Relaxed structures from a DFT study of a neutral Sn atom on Ga's site in clean GaN(000-1)-2×2 with Ga adatoms

They can include metastable forms and reference structures, such as a clean host or a free molecule. Learned potentials proposed many of the starting structures, and made any amorphous part.

A slab (Ga62H18N63Sn, net moment 1 μB), relaxed in r2SCAN+rVV10 with the first 45 atoms held:
144
Lattice="11.0051 0 0 -5.5026 9.5307 0 0 0 27.5" pbc="T T F"
H 3.243 0.852 6
H 8.646 2.382 6
H -0.883 3.12 6
H -2.26 4.028 6
H 3.143 5.559 6
H 4.619 6.297 6
H 3.243 7.205 6
H -2.359 8.736 6
H -0.883 9.474 6
N 3.668 0 6.337
N -1.834 3.177 6.337
N 3.668 6.354 6.337
H 9.171 0 6.707
H 0.917 1.588 6.707
H 6.42 1.588 6.707
H 3.668 3.177 6.707
H 0.917 4.765 6.707
H 6.42 4.765 6.707
H -1.834 6.354 6.707
H -4.585 7.942 6.707
H 0.917 7.942 6.707
Ga 3.668 0 8.277
Ga 9.171 0 8.277
Ga 0.917 1.588 8.277
Ga 6.42 1.588 8.277
Ga -1.834 3.177 8.277
Ga 3.668 3.177 8.277
Ga 0.917 4.765 8.277
Ga 6.42 4.765 8.277
Ga -1.834 6.354 8.277
Ga 3.668 6.354 8.277
Ga -4.585 7.942 8.277
Ga 0.917 7.942 8.277
N 1.834 0 8.915
N 7.337 0 8.915
N -0.917 1.588 8.915
N 4.586 1.588 8.915
N 1.834 3.177 8.915
N 7.337 3.177 8.915
N -0.917 4.765 8.915
N 4.585 4.765 8.915
N -3.668 6.354 8.915
N 1.834 6.354 8.915
N -0.917 7.942 8.915
N 4.585 7.942 8.915
Ga 1.801 3.179 10.837
Ga 4.599 4.797 10.848
Ga 4.601 1.557 10.854
Ga 10.078 1.59 10.865
Ga 7.343 3.175 10.865
Ga -0.924 4.764 10.873
Ga -3.663 6.361 10.853
Ga 1.837 6.354 10.866
Ga -0.917 7.939 10.865
Ga 4.587 7.945 10.873
Ga -3.666 9.527 10.865
Ga 1.839 9.526 10.853
N 3.669 3.179 11.448
N 9.17 0.002 11.512
N 0.915 1.587 11.502
N 6.424 1.588 11.514
N 9.168 3.174 11.518
N 0.918 4.767 11.516
N 6.421 4.766 11.502
N -1.834 6.356 11.512
N 3.667 6.353 11.522
N -4.582 7.944 11.512
N 0.917 7.94 11.501
N -1.835 9.526 11.52
Ga 0.873 1.559 13.447
Ga 6.467 4.789 13.446
Ga 9.167 0.005 13.47
Ga 6.472 1.567 13.468
Sn 3.662 3.189 13.514
Ga 9.165 3.173 13.476
Ga 0.88 4.797 13.472
Ga -1.836 6.359 13.47
Ga 3.659 6.402 13.478
Ga -4.579 7.945 13.47
Ga 0.92 7.938 13.451
Ga -1.842 9.475 13.474
N 1.83 0.016 14.109
N 4.634 1.504 14.108
N 10.08 1.586 14.115
N 1.724 3.165 14.149
N 7.324 3.188 14.109
N -0.937 4.767 14.079
N -3.663 6.36 14.113
N 1.831 6.359 14.118
N -0.896 7.926 14.114
N 4.594 7.961 14.079
N 1.838 9.505 14.113
N 4.651 4.854 14.151
Ga -0.913 4.767 16.027
Ga 4.582 7.939 16.027
Ga 1.815 0.021 16.086
Ga -0.896 1.583 16.088
Ga 4.597 1.568 16.077
Ga 7.327 3.204 16.085
Ga 7.33 6.333 16.087
Ga 1.821 6.376 16.107
Ga -0.883 7.935 16.088
Ga 1.823 9.498 16.087
Ga 1.789 3.155 16.156
Ga 4.627 4.793 16.157
N 6.435 1.587 16.631
N -1.832 3.176 16.628
N 3.668 3.177 16.593
N -1.832 6.354 16.633
N 6.419 7.94 16.628
N -1.841 9.517 16.631
N 3.667 9.529 16.633
N 0.908 4.775 16.65
N 3.665 6.367 16.65
N 0.905 1.572 16.86
N 6.44 4.767 16.86
N 0.914 7.948 16.856
Ga 3.721 0.102 18.567
Ga 6.305 1.594 18.567
Ga 3.698 3.126 18.597
Ga -1.765 3.284 18.563
Ga 0.846 4.774 18.622
Ga -1.767 6.247 18.566
Ga 3.696 6.419 18.623
Ga 6.293 7.935 18.563
Ga 3.727 9.418 18.566
Ga 0.93 1.611 19
Ga 6.394 4.765 19
Ga 0.932 7.916 19
N 4.576 1.605 19.184
N -0.907 4.765 19.229
N 4.58 7.933 19.23
N 7.393 0.106 19.324
N 9.97 1.584 19.32
N 7.403 3.075 19.323
N 1.892 3.275 19.31
N 4.471 4.764 19.31
N 1.891 6.256 19.338
N -3.606 6.454 19.32
N -1.038 7.946 19.324
N -3.614 9.422 19.323
Ga 8.26 1.589 20.26
Ga -2.755 7.937 20.261
Ga 2.754 4.759 20.555
